Calculated properties

(110)-oriented Ca3MgIn4 surface (P4/mmm), 13.1 Å thick layer by HSE06 (remark: doubtful: it includes the strain energy of another functional's geometry) → surface energy 0.6 J/m²
β-germanium nitride (P63/m), Re substituting for Ge, on 1 of 18 sublattice sites by HSE06 → lattice constant a 8.013 Å, lattice constant c 3.099 Å, mean distance from the doped site to its 4 nearest neighbours 1.945 Å, change in volume per atom 0.751 %
(010)-oriented Ti3Mo2Pt surface (Cmmm), 13.2 Å thick layer by r²SCAN → surface energy 2.3 J/m²
Sc4InAlN6 (P3m1) by DD-RSH-CAM → computed widest gap near the Fermi level 1.940 eV, computed gap between filled and empty levels 1.940 eV
TaWMo2C4 (P3m1) by HSE06 → density of states within about 0.4 eV of the Fermi level 0.267 states/eV per atom
Ir2Si (Pnma) by r²SCAN → formation energy -0.5 eV per atom
MgPd2Sb (Fm-3m), (110) surface, 11.4 Å film by HSE03+SOC (remark: doubtful: it includes the strain energy of another functional's geometry) → surface energy 0.8 J/m²
Hf3WC4 (C2/m), (010) surface, 4.8 Å film by HSE06 → work function 3.7 eV